hexagonal cadmium telluride, under biaxial strain of +0.75% in the (11-20) plane | r²SCAN | lattice strain perpendicular to the (11-20) planes: -0.732 %